optB88-vdW//rev-vdW-DF2 gives the reaction CCHCHC* → CHCHC* + C* on Ru(0001) (remark: the same calculation in rev-vdW-DF2 missed its lab check) an activation barrier from the adsorbed reactant of 1.33 eV.
r2SCAN+rVV10//rev-vdW-DF2 predicts that the reaction Ru(tmm)(CO)3* → Ru(CH2C(CH)CH2)(CO)3* + H* on Al-terminated RuAl(100) precovered with 1.9 tmm per nm² (1.61 nm² cell, tmm: trimethylenemethane) (remark: the same calculation in rev-vdW-DF2 missed its lab check on clean surfaces' barriers) has an activation barrier from the adsorbed reactant of 1.20 eV and an energy of the transition state less that on the clean surface, both relative to the gas of -0.10 eV.
rev-vdW-DF2 gives the reaction MoCpN(CO)* → MoCpN* + CO* on Mo(110) (remark: this method missed its lab check) an activation barrier from the adsorbed reactant of 0.82 eV.
rev-vdW-DF2 predicts that SiF2I* dissociation to SiFI* + F* on the NiSi(111) surface exposing both Ni and Si (remark: this method missed its lab check) has an activation barrier from the adsorbed reactant of 0.81 eV.
optB88-vdW//rev-vdW-DF2 predicts that the fragmentation of surface-bound Ta((CH3)3CN) into adsorbed atomic tantalum and adsorbed (CH3)3CN on the silicon-terminated TaSi2(10-12) facet (remark: the same calculation in rev-vdW-DF2 missed its lab check) has an activation barrier from the adsorbed reactant of 1.07 eV.
RPBE//rev-vdW-DF2 predicts that cyclo[CCHCHCHCHCH]* → cyclo[CCCHCHCHCH]* + H* on Ir(211) has an activation barrier from the adsorbed reactant of 1.01 eV.
RPBE//rev-vdW-DF2 predicts that the reaction Al(Me-amd)I2* → AlI2* + Me-amd* on Al-terminated θ-CuAl2(001) (Me-amd: N,N'-dimethylacetamidinate) (remark: only an estimate, as no saddle converged; the top lies below the separated reactants or products) has an activation barrier from the adsorbed reactant of -0.15 eV and an energy of the transition state relative to the gas-phase reactant of -0.21 eV.
rev-vdW-DF2 gives NHNH(ads) → NHN(ads) + H(ads) on ε-TaN(10-11) (N termination) (remark: this method missed its lab check) an activation barrier from the adsorbed reactant of 1.27 eV and an energy of the transition state relative to the gas-phase reactant of -3.28 eV.
optB88-vdW//rev-vdW-DF2 predicts that the reaction cyclo[CH2CH2CHCHCH]* → CpH* + H* on Ru/Si-terminated CsCl-type RuSi(110) (remark: the same calculation in rev-vdW-DF2 missed its lab check) has an activation barrier from the adsorbed reactant of 0.67 eV.
RPBE//rev-vdW-DF2 predicts that the reaction CH3CHCH2* → CH2CHCH2* + H* on Rh(111) precovered with 4.0 CH3C per nm² (1.01 nm² cell) (remark: the reactant is unbound in this method, so this means little) has an activation barrier from the adsorbed reactant of 0.50 eV.
r2SCAN+rVV10//rev-vdW-DF2 gives N–Si bond scission of SiN* to N* + Si* over the Si termination of tetragonal MoSi2(112) (remark: the same calculation in rev-vdW-DF2 missed its lab check; the surface itself rearranges; the saddle has no imaginary mode on a rigid slab) an activation barrier from the adsorbed reactant of 0.58 eV.
rev-vdW-DF2 gives *SiCl3OCH3 → *CH3O + *SiCl3 on the Si-terminated (10-12) facet of NbSi2 (remark: this method missed its lab check; DFT didn't follow the whole path) an activation barrier from the adsorbed reactant of 0.43 eV and an energy of the transition state relative to the gas-phase reactant of -0.08 eV.